DFT (r2SCAN) gives LiTlTc2O8 [C2/m] an electrons per atom (filled shells, O 2p) of 4.7 and a band centre from the valence band top (filled shells, O 2p) of -2.25 eV. DFT (r2SCAN) gives LaPtGe [P-6m2] a states at the Fermi level per eV per atom of its element (La 5d) of 0.66, a states at the Fermi level per eV per atom of its element (La 4f) of 0.12, a states at the Fermi level per eV per atom of its element (Pt 5d) of 0.37, a states at the Fermi level per eV per atom of its element (Ge 4s) of 0.025 and a states at the Fermi level per eV per atom of its element (Ge 4p) of 0.91. r2SCAN with spin–orbit coupling predicts that monoclinic rubidium cerium gold selenide (Rb2CeAu2Se4) [C2/m] has a r2SCAN gap with the coupling of 0.08 eV. DFT (r2SCAN) predicts that monoclinic scandium selenide (Sc6Se5) [C2/m] has an interband ε2 (0.5 eV) of 71, an interband ε2 (0.75 eV) of 60, an interband ε2 (1 eV) of 43, an interband ε2 (1.25 eV) of 21, an interband ε2 (1.5 eV) of 14 and an interband ε2 (2 eV) of 6.9. r2SCAN+rVV10 predicts that monoclinic cesium indium bromide (Cs5InBr6) [C2/m] has a volume of 44.9 Å³ per atom. GW (G0W0@r2SCAN) gives rhombohedral sodium cadmium phosphide (Na4CdP2) [R-3m] a calculated band gap of 1.95 eV. r2SCAN+rVV10 gives orthorhombic BaLaAuTeSe2 [Cmcm] an energy above hull of 62 meV/atom, a cohesive energy of 4.72 eV/atom, a density of 6.81 g/cm³ and a formation energy with spin-orbit coupling of -1.690 eV/atom. r2SCAN+rVV10 gives Cs2Ca2InCl7 [I4/mmm] a distance to the next valence band of 0.20 eV. DFT (r2SCAN) gives orthorhombic scandium iridium telluride (Sc7Ir2Te2) [Imm2] a permittivity at 633 nm (ε1) of 2.7 and a permittivity at 633 nm (ε2) of 12. DFT (r2SCAN) gives Ba2AgAu4In3 [P-4m2] a mean Bader basin volume (Ba) of 27.5 Å³, a mean Bader basin volume (Ag) of 22.7 Å³, a mean Bader basin volume (Au) of 28.9 Å³ and a mean Bader basin volume (In) of 22.4 Å³. DFT (r2SCAN) gives hexagonal calcium platinum germanide (Ca10Pt7Ge3) [P6_3/mcm] an electrons outside the atoms per formula unit of 0.20. DFT (r2SCAN) gives trigonal Sr6NiPd intermetallic [P-31c] a site moments (Ni) of 0.18 μB. DFT (r2SCAN) predicts that hexagonal ZrPtIn intermetallic [P-62m] has a volume of 19.6 Å³ per atom. r2SCAN+rVV10 predicts that monoclinic C13H15ClN2O6 [P2_1] has a mean Bader basin volume (C) of 8.4 Å³, a mean Bader basin volume (H) of 5.6 Å³, a mean Bader basin volume (O) of 16.0 Å³, a mean Bader basin volume (N) of 10.4 Å³ and a mean Bader basin volume (Cl) of 30.3 Å³. DFT (r2SCAN) gives orthorhombic thulium indium sulfide (Tm3InS6) [Pnnm] a distance to the next valence band of 0.00 eV. DFT (r2SCAN) gives tetragonal RhPt4Cu3 intermetallic [I4/mmm] a states at the Fermi level per eV per atom of its element (Rh 4d) of 0.99, a states at the Fermi level per eV per atom of its element (Pt 5d) of 0.53 and a states at the Fermi level per eV per atom of its element (Cu 3d) of 0.27.